First-principles data

With DFT-r2SCAN, we obtain for monoclinic CuSmS$_2$ (P2$_1$/c) (temperature: 300) a lattice thermal conductivity in its best direction at 300 K by the Boltzmann equation in r2SCAN of 1.89 W/(m K), a mean lattice thermal conductivity with one isotope of each element at 300 K by the Boltzmann equation in r2SCAN of 1.70 W/(m K), a share of the heat-carrying phonons' scattering that is by four-phonon collisions at 300 K by the Boltzmann equation in r2SCAN of 18 % and a free path beyond which half of the heat is carried at 300 K by the Boltzmann equation in r2SCAN of 36.6 nm.
With DFT-r2SCAN, we obtain for BaSr3Cu8O16 (P-4) a lattice thermal conductivity in its best direction at 300 K by the Boltzmann equation in r2SCAN of 9.02 W/(m K), a free path beyond which half of the heat is carried at 300 K by the Boltzmann equation in r2SCAN of 74.8 nm, a mean lattice thermal conductivity with one isotope of each element at 300 K by the Boltzmann equation in r2SCAN of 9.04 W/(m K) and a share of the heat-carrying phonons' scattering that is by four-phonon collisions at 300 K by the Boltzmann equation in r2SCAN of 4 %.
Calculations on CdGaSbSe (R3m) (temperature: 300, grain: 50) with r²SCAN+rVV10 yield a lattice thermal conductivity in its best direction at 300 K by the Boltzmann equation in r2SCAN of 9.12 W/(m K), a lattice thermal conductivity in its worst direction at 300 K by the Boltzmann equation in r2SCAN of 7.46 W/(m K), a ratio of the best direction's lattice thermal conductivity to the worst's at 300 K by the Boltzmann equation in r2SCAN of 1.22, a mean lattice thermal conductivity with one isotope of each element at 300 K by the Boltzmann equation in r2SCAN of 8.73 W/(m K), a mean width of the phonons, as a share of their frequency, at 300 K by the Boltzmann equation in r2SCAN of 1.5 % and a free path beyond which half of the heat is carried at 300 K by the Boltzmann equation in r2SCAN of 96.7 nm.
With DFT-r2SCAN, we obtain for monoclinic Si$_3$P$_2$ (C2/m) (temperature: 300) a lattice thermal conductivity in its best direction at 300 K by the Boltzmann equation in r2SCAN of 71.29 W/(m K), a lattice thermal conductivity in r2SCAN at 300 K in the worst direction of 26.62 W/(m K), a ratio of the lattice thermal conductivity in r2SCAN at 300 K in the best direction to that in the worst of 2.7, a mean lattice thermal conductivity with one isotope of each element at 300 K by the Boltzmann equation in r2SCAN of 43.71 W/(m K), a mean width of the phonons, as a share of their frequency, in r2SCAN at 300 K of 0.3 % and a share of the lattice thermal conductivity that is tunnelling between modes at 300 K by the Boltzmann equation in r2SCAN of 0.0 %.